Simulation summary

Compound  Space group  Functional  Result
C14H13NO4  Pc  hybrid DFT (HSE06)  calculated smallest valence-to-conduction band separation at the same k-point 3.76 eV; calculated E_gap with SO coupling 3.69 eV
Na2P2S6  P2_1/m  hybrid DFT (HSE06)  calculated smallest valence-to-conduction band separation at the same k-point 3.20 eV; calculated E_gap with SO coupling 3.14 eV
Ba4CoRe2O12  R-3m  hybrid DFT (HSE06)  calculated smallest valence-to-conduction band separation at the same k-point 2.56 eV; calculated E_gap with SO coupling 2.47 eV
Tl2LaNpSe4  P2/m  r²SCAN+rVV10  calculated smallest valence-to-conduction band separation at the same k-point 1.22 eV; calculated E_gap with SO coupling 1.03 eV
Co2As2O5  P-1  hybrid DFT (HSE06)  calculated smallest valence-to-conduction band separation at the same k-point 3.87 eV
MgGa2SnN4  I-42m  GW (G₀W₀@r²SCAN)  calculated smallest valence-to-conduction band separation at the same k-point 2.62 eV; quasiparticle weight at the valence band maximum 0.77; QP renormalization factor Z_CBM 0.81; calculated E_gap with SO coupling 2.62 eV; calculated smallest direct gap including spin–orbit coupling (SOC) 2.62 eV
KCeSe4  P4/nbm  hybrid DFT (HSE06)  calculated smallest valence-to-conduction band separation at the same k-point 2.09 eV
CaPo  Fm-3m  hybrid DFT (HSE06)  calculated smallest valence-to-conduction band separation at the same k-point 2.48 eV; calculated E_gap with SO coupling 1.21 eV; calculated smallest direct gap including spin–orbit coupling (SOC) 1.64 eV
YNiO3  P63cm  hybrid DFT (HSE06)  calculated smallest valence-to-conduction band separation at the same k-point 0.46 eV
Mg3CrN3  Cmcm  hybrid DFT (HSE06)  calculated smallest valence-to-conduction band separation at the same k-point 1.60 eV
Rb2UI4Cl2  C2/m  hybrid DFT (HSE06)  calculated smallest valence-to-conduction band separation at the same k-point 2.46 eV
C27H24FeN2  P1  hybrid DFT (HSE06)  calculated smallest valence-to-conduction band separation at the same k-point 3.57 eV; calculated E_gap with SO coupling 3.52 eV
TlAg2GaSe4  I-4  hybrid DFT (HSE06)  calculated smallest valence-to-conduction band separation at the same k-point 0.65 eV; calculated E_gap with SO coupling 0.58 eV; calculated smallest direct gap including spin–orbit coupling (SOC) 0.58 eV
LiBa2CoH6  P-3m1  hybrid DFT (HSE06)  calculated smallest valence-to-conduction band separation at the same k-point 1.74 eV
YbMnF7  P2_1  hybrid DFT (HSE06)  calculated smallest valence-to-conduction band separation at the same k-point 4.76 eV
Ti2Pt2AlSb  I-42d  DFT (r2SCAN)  calculated smallest valence-to-conduction band separation at the same k-point 0.95 eV; calculated E_gap with SO coupling 0.84 eV
HfSe2Cl12  Fdd2  hybrid DFT (HSE06)  calculated smallest valence-to-conduction band separation at the same k-point 4.13 eV; calculated E_gap with SO coupling 4.02 eV; calculated smallest direct gap including spin–orbit coupling (SOC) 4.06 eV
C10H10O6  P-1  hybrid DFT (HSE06)  calculated smallest valence-to-conduction band separation at the same k-point 4.49 eV; calculated E_gap with SO coupling 4.45 eV
Tl2CuCl2F2  Cmce  hybrid DFT (HSE06)  calculated smallest valence-to-conduction band separation at the same k-point 2.62 eV; calculated E_gap with SO coupling 2.57 eV
TlInF6  P-31c  hybrid DFT (HSE06)  calculated smallest valence-to-conduction band separation at the same k-point 4.66 eV; calculated E_gap with SO coupling 4.64 eV; calculated smallest direct gap including spin–orbit coupling (SOC) 4.64 eV
Na2GeS3  P2_1/c  hybrid DFT (HSE06)  calculated smallest valence-to-conduction band separation at the same k-point 3.65 eV; calculated E_gap with SO coupling 3.65 eV
BaFe4InO7  P2_1  r²SCAN+U  calculated smallest valence-to-conduction band separation at the same k-point 1.09 eV
KNpN2  C2/m  hybrid DFT (HSE06)  calculated smallest valence-to-conduction band separation at the same k-point 2.95 eV
ThH2Br2  R-3m  hybrid DFT (HSE06)  calculated smallest valence-to-conduction band separation at the same k-point 3.88 eV; calculated E_gap with SO coupling 3.54 eV; calculated smallest direct gap including spin–orbit coupling (SOC) 3.71 eV